Calculated properties

r2SCAN + SOC predicts that tetragonal MgCdZn2O4 (I-42m) has a valence spin splitting of 0.00 meV, a valence spin splitting coefficient α of 0.05 eV Å and a conduction spin splitting of 0.00 meV.